Q: What does r²SCANh give for Ba2TiPoO6 (No. 148)?
A: The formation energy per atom is -2.66 eV per atom.

Task: estimate the r2SCAN result for WOsSi (No. 63).
Answer: net spin moment 0.00 μ_B/atom